| compound | case | method | remark | result | experiment |
|---|---|---|---|---|---|
| Pm-3m Ni<sub>3</sub>Si(110)/Ia-3 Sc<sub>2</sub>O<sub>3</sub>(110) junction | - | r²SCAN+rVV10 | - | smallest cross-interface atomic separation 1.87 Å; interface dipole potential 1.45 eV | - |
| Fm-3m Pb(100)/C2/m As<sub>2</sub>Te<sub>3</sub>(201) junction | - | r²SCAN+rVV10 | this method failed a lab check: work of separation | work of separation W<sub>sep</sub> 0.47 J/m2 | - |
| I4<sub>1</sub>md TaP(001)/R-3 MgPdF<sub>6</sub>(11-20) interface | - | r²SCAN+rVV10 with HSE06 band edges | this method failed a lab check: a barrier's change between two metals on one substrate | Schottky barrier to the conduction band 0.82 eV; Schottky barrier to the valence band 3.42 eV | - |
| Cr(110) on Al-ended LiAlO2(101) (γ-LiAlO2 structure) | - | r²SCAN+rVV10 | this method failed a lab check: a work of adhesion's change between two substrates | work of separation W<sub>sep</sub> 1.95 J/m2; W<sub>adh</sub> (upper limit 2 × metal surface energy) 1.95 J/m2; Young contact angle θ<sub>Y</sub> 112 degrees | - |
| P-3m1 PtS<sub>2</sub>(0001)/P-31m SrSb<sub>2</sub>O<sub>6</sub>(11-20) junction | - | r²SCAN+rVV10 | - | work of separation W<sub>sep</sub> 0.35 J/m2; smallest cross-interface atomic separation 2.84 Å; interface dipole potential -0.19 eV | - |
| crystalline Hf3MoN4 on amorphous HfO2 with 7 O/nm² between them | - | DFT (r2SCAN) | a learned potential made the glass | Φ<sub>m</sub> of the separated electrode 5.447 eV | - |
| Be substituting for Al or In at the In<sub>0.5</sub>Al<sub>0.5</sub>As/InP(001) interface | impurity sheet density 1.43×10¹⁴ cm⁻² | hybrid DFT (HSE06) | - | segregation energy E<sub>seg</sub> from the InP interior -0.18 eV; segregation energy E<sub>seg</sub> from the In<sub>0.5</sub>Al<sub>0.5</sub>As interior -0.03 eV; dopant energy in bulk In<sub>0.5</sub>Al<sub>0.5</sub>As relative to bulk InP -0.15 eV | - |
| InP(110) contacted by ScAs | - | DFT (r2SCAN) | - | interface energy per unit area 0.80 J/m2 | - |
| Pb(001)–SrO-terminated SrTiO<sub>3</sub>(001) interface | - | r²SCAN+rVV10 | this method failed a lab check: a work of adhesion's change between two substrates | work of separation W<sub>sep</sub> 0.44 J/m2; W<sub>adh</sub> (upper limit 2 × metal surface energy) 0.44 J/m2; Young contact angle θ<sub>Y</sub> 94 degrees | - |
| Pd(001)–Y<sub>2</sub>SiO<sub>5</sub>(−111) interface | - | r²SCAN+rVV10 | this method failed a lab check: a work of adhesion's change between two substrates | work of separation W<sub>sep</sub> 1.37 J/m2; W<sub>adh</sub> (upper limit 2 × metal surface energy) 1.37 J/m2; Young contact angle θ<sub>Y</sub> 110 degrees | - |
| Ia-3 La<sub>2</sub>O<sub>3</sub>(110)/P-3m1 CaMg<sub>2</sub>As<sub>2</sub>(0001) heterointerface | - | r²SCAN+rVV10 with HSE06 band edges | - | valence band offset (film relative to the substrate) -3.15 eV; conduction band offset (film relative to the substrate) -0.08 eV | - |
| P-4m2 InGaP<sub>2</sub>(001) [zincblende (100)]/C222<sub>1</sub> BaNb<sub>2</sub>O<sub>6</sub>(021) heterointerface | - | r²SCAN+rVV10 with HSE06 band edges | - | valence band offset (film relative to the substrate) 3.86 eV; conduction band offset (film relative to the substrate) 1.30 eV | - |
| Ta<sub>0.7</sub>Ga<sub>0.3</sub>O<sub>2.2</sub> deposited on 4H-SiC | - | r²SCAN with hybrid band edges | a learned potential made the glass; this method failed a lab check: barrier for electrons | conduction band offset (CBO, barrier for electrons) 0.541 eV | - |
| Ir(111)–β-gallia-structured Ga<sub>2</sub>O<sub>3</sub>(010) interface | - | r²SCAN+rVV10 with HSE06 band edges | - | Schottky barrier to the conduction band 1.39 eV | Ir on Ga2O3 (β): Schottky barrier for electrons 1.29 eV (n-type, e-beam evaporated contact, ideality factor 1.45, I-V) |
| SrSnO3/Ba0.5Pb0.5Zr0.25Ti0.75O3 on Ba0.5Pb0.5Zr0.25Ti0.75O3(001) | - | a dielectric-dependent hybrid+SOC | - | valence band offset (first layer relative to the second layer) -1.295 eV; calculated band gap of the first layer 4.421 eV; calculated band gap of the second layer 2.751 eV | - |
| Ti5Si3 on Si(001), with segregated Ge | - | r²SCAN with HSE06 band edges | this method failed its lab check | Schottky barrier to the conduction band 0.28 eV; Schottky barrier to the valence band 0.84 eV | - |
| Pm-3m TbZn(110)/P-4m2 InGaP<sub>2</sub>(100) [zincblende (110)] interface | - | r²SCAN+rVV10 with HSE06 band edges | this method failed a lab check: a barrier's change between two metals on one substrate; 4f levels left out | Schottky barrier to the conduction band 0.65 eV; Schottky barrier to the valence band 1.13 eV | - |
| crystalline Cr<sub>3</sub>Ni electrode on ZrO<sub>2</sub> | - | r²SCAN with HSE06 band edges | a learned potential made the glass; doubtful | Schottky barrier to the valence band 3.833 eV | - |
| Tl(0001) on NbN(001) (rock salt structure) | - | r²SCAN+rVV10 | - | work of separation W<sub>sep</sub> 1.01 J/m2; W<sub>adh</sub> (upper limit 2 × metal surface energy) 0.94 J/m2; Young contact angle θ<sub>Y</sub> 0 degrees; interface spacing 2.78 Å | - |
| CaHfO<sub>3</sub>/LaGaO<sub>3</sub> heterojunction grown on SrTiO<sub>3</sub>(001) | - | a dielectric-dependent hybrid+SOC | this method failed a lab check: barrier for electrons | conduction band offset (second layer relative to the first layer) -0.680 eV | - |
| CuZn(110)–4H-structured SiC(11−20) interface | - | r²SCAN+rVV10 | - | interface spacing 1.91 Å | - |
| AlAs<sub>1−x</sub>P<sub>x</sub> (x = 0.8125)/GaP heterojunction grown on GaP(110) | - | HSE06+SOC | - | conduction band offset (second layer relative to the first layer) 0.619 eV; valence band offset (first layer relative to the second layer) -0.396 eV; calculated band gap of the first layer 1.995 eV; calculated band gap of the second layer 2.218 eV | - |
| Ibam Ba<sub>2</sub>ZnAs<sub>2</sub>(010)/R-3c TeO<sub>3</sub>(10-11) junction | - | r²SCAN+rVV10 | - | work of separation W<sub>sep</sub> 2.68 J/m2; smallest cross-interface atomic separation 1.76 Å; interface dipole potential -3.36 eV | - |
| largely disordered Cd3Pd on amorphous HfO2 with 2 O/nm² between them | - | r²SCAN with HSE06 band edges | a learned potential made the glass; doubtful | Schottky barrier to the valence band 3.435 eV | - |